1. perovskite (SrZrO₃)_8 containing 1 substitutional Zn at Sr positions, stress-relaxed, space-group Pm, pseudocubic cell edges a ≤ b ≤ c: GGA-PBEsol (remark: not checked against measurements; the cell is polar, so this may be a frozen ferroelectric's response; includes local shifts around the defects) formal-charge ionic polarization 15.3 μC/cm²
2. TiO₂ in the rutile structure with Gd on 1 of the Ti sites and H on 1 of the interstitial sites in 16 formula units, most stable configuration found, cell and ions fully relaxed, P1 symmetry, ideal rutile axes (a ≤ b): DFT-LDA (remark: not checked against measurements; the rutile cell can't hold a distortion that may lower it; the cell is polar, so this may be a frozen ferroelectric's response; undoped rutile TiO2 comes out much too soft; includes local shifts around the defects) formal-charge ionic polarization 8.7 μC/cm²
3. (La, Sc) co-doped Ruddlesden-Popper Sr₅Ti₄O₁₃ (1 La on Sr sites and 1 Sc on Ti sites per 2 formula units), lowest-energy arrangement among those sampled, no residual stress, space group P1, a ≤ b on the ideal Ruddlesden-Popper lattice: DFT-LDA (remark: not checked against measurements; the cell is polar, so this may be a frozen ferroelectric's response; includes local shifts around the defects) formal-charge ionic polarization 3.4 μC/cm²
4. Ruddlesden-Popper Sr₅Ti₄O₁₃ with 2 Sr replaced by Ca per 2 formula units, lowest arrangement found, stress-free, space group Cc, the ideal Ruddlesden-Popper cell's axes a ≤ b: DFT-LDA (remark: not checked against measurements; the cell is polar, so this may be a frozen ferroelectric's response; includes local shifts around the defects) formal-charge ionic polarization 6.1 μC/cm²
5. BaZrO₃ (perovskite, 8 f.u.) with Ba-for-Zr substitution (×1) and O vacancy (×1), most favorable arrangement found, cell and ions relaxed, space group P1, referred to pseudo-cubic axes a ≤ b ≤ c: GGA-PBEsol (remark: not checked against measurements; the cell is polar, so this may be a frozen ferroelectric's response; includes local shifts around the defects) formal-charge ionic polarization 20.2 μC/cm²
6. perovskite-type CaTiO₃ co-doped on the Ti sublattice with 1 Zn and 2 Nb per 8 formula units, most favorable arrangement found, cell and ions relaxed, space group P1, referred to pseudo-cubic axes a ≤ b ≤ c: DFT-LDA (remark: not checked against measurements; the cell is polar, so this may be a frozen ferroelectric's response; includes local shifts around the defects) formal-charge ionic polarization 3.7 μC/cm²
7. perovskite (SrZrO₃)_8 containing 1 Zr-site Al and 1 O-site F, most favorable arrangement found, cell and ions relaxed, space group P1, referred to pseudo-cubic axes a ≤ b ≤ c: r²SCAN+rVV10 (remark: not checked against measurements; the cell is polar, so this may be a frozen ferroelectric's response; includes local shifts around the defects) formal-charge ionic polarization 2.6 μC/cm²
8. anatase TiO₂:S (1 S_O per 16 f.u.), stress-free, space group P1, the ideal anatase cell's axes a ≤ b: GGA-PBEsol (remark: not checked against measurements; functionals give different space groups; the cell is polar, so this may be a frozen ferroelectric's response; includes local shifts around the defects) formal-charge ionic polarization 8.1 μC/cm²
9. 8-formula-unit perovskite SrHfO₃ cell containing 2 Bi in place of Sr and 1 vacant Sr site, unstressed, most stable arrangement identified, Pm space group, pseudo-cubic notation with a ≤ b ≤ c: r²SCAN+rVV10 (remark: not checked against measurements; the cell is polar, so this may be a frozen ferroelectric's response; includes local shifts around the defects) formal-charge ionic polarization 8.4 μC/cm²
10. rutile-type TiO₂ with 2 La and 1 W substituted on the Ti sublattice per 16-formula-unit cell, most stable configuration found, cell and ions fully relaxed, P1 symmetry, ideal rutile axes (a ≤ b): r²SCAN+rVV10 (remark: not checked against measurements; the rutile cell is partly reconstructed; the rutile cell can't hold a distortion that may lower it; the cell is polar, so this may be a frozen ferroelectric's response; undoped rutile TiO2 comes out much too soft; includes local shifts around the defects) formal-charge ionic polarization 36.1 μC/cm²
11. BaZrO₃ (perovskite, 8 f.u.) with Zn-for-Zr substitution (×1) and O vacancy (×1), lowest-energy config. found, stress = 0, SG Cm, pseudocubic a ≤ b ≤ c: GGA-PBEsol (remark: not checked against measurements; the cell is polar, so this may be a frozen ferroelectric's response; includes local shifts around the defects) formal-charge ionic polarization 5.7 μC/cm²
12. oxygen-deficient In-doped rutile TiO₂ (2 Ti-site In and 1 O vacancy in 24 f.u.), most stable configuration found, cell and ions fully relaxed, P1 symmetry, ideal rutile axes (a ≤ b): DFT-LDA (remark: not checked against measurements; the rutile cell can't hold a distortion that may lower it; the cell is polar, so this may be a frozen ferroelectric's response; undoped rutile TiO2 comes out much too soft; includes local shifts around the defects) formal-charge ionic polarization 1.6 μC/cm²